The (010) surface of Cu2CdIn2Se5 (space group Cm) (6.2 Å film) was studied in r²SCAN, where its surface energy equals 0.5 J/m2.
The (110) facet of Mn-Al compound MnAl (space group Pm-3m, No. 221) (film 10.3 angstroms in thickness) was studied in HSE06, where its work function equals 4.3 eV.
Within r2SCAN+D3(BJ), neutral interstitial nitrogen (N_i) in Rh-Cu-Al compound RhCu2Al3 (space group P-3m1, No. 164) (36-atom supercell) is found to have a density of states within about 0.4 eV of the Fermi level of 0.253 states/eV per atom.
The (10-10) facet of V3W3Ge2 (vanadium tungsten germanide) (space group R32, No. 155) (film 5.9 angstroms in thickness) was studied in HSE06 (remark: doubtful: it includes the strain energy of another functional's geometry), where its surface energy equals 2.9 J/m2.
Within LDA, niobium replacing indium (Nb_In) in InN (indium nitride) (space group F-43m, No. 216) (1 out of 16) is found to have a largest spin moment on one atom of 0.000 μB.
Within LDA, the (100) facet of NaAlI4 (sodium aluminum iodide) (space group I-4, No. 82) (film 10.7 angstroms in thickness) is found to have an ionization energy of 6.6 eV.
The (010) surface of MgHgZnS3 (space group Imm2) (6.0 Å film) was studied in HSE06, where its ionization energy equals 6.2 eV.
Within r2SCAN+SOC, the (010) surface of Ca4PBr5 (space group C2/m) (8.3 Å film) is found to have a computed smallest direct gap of 2.272 eV.
Within HSE12s, the (100) facet of CaNiSi3 (calcium nickel silicide) (space group I4mm, No. 107) (film 8.1 angstroms in thickness) is found to have a work function of 4.1 eV.
Niobium replacing copper (Nb_Cu) in L21 TiCu2Al (1 out of 16) was studied in r²SCAN, where its substitution energy equals 1.3 eV.
Within r2SCAN+D3(BJ), a 2D sheet of HfZrSnS6 (hafnium zirconium tin sulfide) (space group R3, No. 146) (thickness of 2 layers) is found to have an electron affinity of 5.9 eV.
Within HSE06, the (010) surface of MnFe3Co2 (space group Cmmm) (17.9 Å film) is found to have a net magnetic moment of 2.6 μB/atom.
Within HSE06, the (110) facet of SnTe3 (tin telluride) (space group P4/mmm, No. 123) (film 9.4 angstroms in thickness) (remark: doubtful) is found to have a work function of 4.4 eV.
Within PBEsol+DMFT, the Ta-Co-Ni compound TaCo2Ni (space group I-4m2, No. 119) is found to have a largest lasting moment of a d shell in the paramagnet of 0.466 μB, a largest instantaneous moment of a d shell of 1.474 μB and a mass enhancement of the quasiparticles of 1.687.
A neutral Cu-on-Ag antisite in AgCu2I4 (space group I-4) (35-atom cell) was studied in PBEsol, where its density of states within about 0.4 eV of the Fermi level equals 0.690 states/eV per atom.
Within HSE06, a neutral missing fluorine atom (V_F) (site 3 of 3) in W2OF8 (space group C2/m, No. 12) (33-atom supercell) is found to have a computed widest gap near the Fermi level of 5.078 eV and a computed gap between filled and empty levels of 0.000 eV.